1. norbergite-type Fe3BO6: r²SCAN+U maximum spin moment within an atomic sphere 3.89 μB, average spin splitting in the highest 1 eV of occupied states 0.022 eV, average spin splitting in the lowest 1 eV of unoccupied states 0.006 eV, altermagnetic stabilisation energy, min E_other − min E_AM 7.6 meV per magnetic atom